DFT results

Compound & Functional & Metal–substrate distance [Å] \\
\hline
Cu(111) on YF3(001) (β-YF3 structure) & r²SCAN+rVV10 & 1.99 \\
rhombohedral trifluoride-structured AlF3(11−20)–NiAl(110) interface & r²SCAN+rVV10 & 2.02 \\
Al2O3(100) (β-gallia type)–Cu(111) interface & r²SCAN+rVV10 & 2.65 \\
AgMg(110) on ZrO2(110) (polar orthorhombic hafnia structure) & r²SCAN+rVV10 & 2.19 \\
SiO2(100) (rutile type)–Tl(0001) interface & r²SCAN+rVV10 & 3.05 \\
HfO2(110) (polar orthorhombic hafnia type)–Ni(111) interface & r²SCAN+rVV10 & 1.84 \\
Hf-terminated orthorhombic perovskite-structured SrHfO3(101)–Ti(0001) interface & r²SCAN+rVV10 & 1.32 \\
fluorite-structured SrF2(110)–CuPd(110) interface & r²SCAN+rVV10 & 2.47 \\
TiO2(110) (brookite type)–Sn(100) interface & r²SCAN+rVV10 & 2.35 \\
ZrO2(210) (polar orthorhombic hafnia type)–V(110) interface & r²SCAN+rVV10 & 1.32 \\
GeO2(0001) (quartz type)–Sb(0001) interface & r²SCAN+rVV10 & 3.28 \\
calcite-structured CaCO3(10−14)–Rh(111) interface & r²SCAN+rVV10 & 2.20 \\
valentinite-structured Sb2O3(100)–Ru(0001) interface & r²SCAN+rVV10 & 2.16 \\
Pt(111) on Ti-ended PbTiO3(100) (tetragonal perovskite structure) & r²SCAN+rVV10 & 2.21 \\
rock salt-structured SrO(110)–Nb(110) interface & r²SCAN+rVV10 & 2.30 \\
Pt(111) on KCl(110) (rock salt structure) & r²SCAN+rVV10 & 2.59 \\
ZrO2(001) (tetragonal zirconia type)–Pt(001) interface & r²SCAN+rVV10 & 1.81 \\
TiO2(100) (rutile type)–Mo(110) interface & r²SCAN+rVV10 & 1.36 \\
Sr-terminated orthorhombic perovskite-structured SrHfO3(010)–Na(110) interface & r²SCAN+rVV10 & 2.70 \\
SiO2(100) (rutile type)–Sb(0001) interface & r²SCAN+rVV10 & 3.23 \\
orthorhombic perovskite-structured LaGaO3(120)–Ag(111) interface & r²SCAN+rVV10 & 2.00 \\
scheelite-structured PbWO4(101)–Ag(111) interface & r²SCAN+rVV10 & 2.43 \\
TiO2(110) (rutile type)–Ni(111) interface & r²SCAN+rVV10 & 1.68 \\
Zn(0001) on Al2O3(0001) (corundum structure) & r²SCAN+rVV10 & 2.28 \\
Ga2O3(010) (β-gallia type)–Cu(111) interface & r²SCAN+rVV10 & 1.89 \\
rock salt-structured LiF(001)–Ni(111) interface & r²SCAN+rVV10 & 2.60 \\
In2O3(0001) (corundum type)–Sn(100) interface & r²SCAN+rVV10 & 2.18 \\
orthorhombic perovskite-structured LaInO3(010)–Ag(111) interface & r²SCAN+rVV10 & 1.94 \\
paratellurite-structured TeO2(101)–Cu3Au(111) interface & r²SCAN+rVV10 & 2.21 \\
Nb(110) on Sc2O3(110) (bixbyite structure) & r²SCAN+rVV10 & 1.94 \\
fluorite-structured CaF2(111)–Mo(110) interface & r²SCAN+rVV10 & 2.39 \\
Hf-terminated orthorhombic perovskite-structured SrHfO3(101)–Ni(111) interface & r²SCAN+rVV10 & 2.15 \\